Simulation summary

## Nb₁₅In [Pm-3m, No. 221], neutral In_{Nb} (site 3 of 4), supercell size: 32 atoms, chemical potential limit: Nb-rich
SevenNet-0 (machine-learned potential) results
E_f: 0.10 eV

## SbAs3Te6 [P21/m], Si substituting for Sb, 1 in 4
r2SCAN+D3(BJ) results
theoretical largest energy gap near the Fermi level: 0.339 eV
theoretical energy gap between occupied and unoccupied states: 0.000 eV

## La₄YSn₃ (101) surface [I4/mcm, No. 140], film 11.1 angstroms in thickness
r2SCAN results
surface energy σ: 0.89 J/m^2

## Co₂Fe [I4/mcm, No. 140]
MACE-MPA-0 (machine-learned potential) results
atomic volume: 11.8 Å³/atom